Computed values

- orthorhombic BaPdZn2 (space group #63): TM (remark: doubtful: it includes the strain energy of another functional's geometry) enthalpy of formation -0.34 eV/atom
- orthorhombic Zr4InBi (space group #65): SevenNet-0 (machine-learned potential) cell volume per atom 23.3 Å³ per atom
- Cu4Al (space group P-3m1), (0001) surface, 20.3 Å film: HSE06 DOS within ~0.2 eV of EF 0.241 states/eV per atom
- hexagonal Hf3C (space group #182): rMS-RPBEl enthalpy of formation -0.44 eV/atom
- orthorhombic ZrFeNi2Pd2 (space group #44): PBEsol total magnetic moment per atom 0.60 μB per atom
- orthorhombic Zr3RuO (space group #63): PBEsol+DMFT maximum long-time d-shell magnetic moment in the paramagnetic phase 0.054 μ_B, maximum equal-time d-shell moment 1.509 μ_B, quasi-particle mass in units of the bare band mass 1.035
- rhombohedral ZrTi3C3N (space group #160): r2SCAN DOS within ~0.4 eV of EF 0.188 states/eV per atom
- NaICl2 (space group P63/mmc), (10-10) surface, 3.8 Å film: vdW-DF3-opt2 EA 4.07 eV
- monoclinic PbCdSn2Te4 (space group #10), neutral Te on the Pb site (Te_Pb), 32-site supercell, all Δμ = 0 relative to the elemental phases: optB86b-vdW (remark: doubtful: it includes the strain energy of another functional's geometry) formation energy 1.22 eV
- trigonal Pt2Si (space group #157), Sb substituting for Pt (Sb_Pt) (11-fold site), sublattice concentration 1/18: r2SCAN energy of substitution 2.40 eV
- tetragonal La2Pd2O5 (space group #84), Au substituting for Pd (Au_Pd), sublattice concentration 1/8: PBEsol cell spin magnetic moment 1 μ_B, maximum local spin moment 0.363 μ_B
- monoclinic Sn3Si5CGe7 (space group #8): TM DOS within ~0.4 eV of EF 0.108 states/eV per atom
- cubic CrIr3 (space group #221), Nb substituting for Cr (Nb_Cr), sublattice concentration 1/8: r2SCAN (remark: doubtful) cell spin magnetic moment 10.02 μ_B
- YTaCo4B4 (space group P4/mmm), neutral B vacancy (4-fold site), 40-atom cell: HSE06 DOS within ~0.4 eV of EF 0.356 states/eV per atom
- tetragonal Mn2FeCo2Ni7 (space group #99), Li substituting for Mn (Li_Mn) (next to 12 Ni), sublattice concentration 1/8: r2SCAN cell length a 3.501 Å, lattice constant c 10.84 Å, mean distance between the dopant and its 12 nearest neighbours 2.485 Å, relative change in mean atomic volume -0.480 %
- tetragonal Rh4Cu5 (space group #139), neutral Cu vacancy (V_Cu) (next to 4 Cu and 8 Rh), 27-atom supercell, Rh-rich conditions: PET-OMat-S (machine-learned potential) formation energy 1.47 eV